| Formula | Space group | Theory | Energy of mixing from CaAl2Si2O8 and CaAl2Ge2O8 in the P-3 structure [meV/atom] |
|---|---|---|---|
| CaAl2SiGeO8 | P3 | rigid-ion Morse (force field) | 6.178 |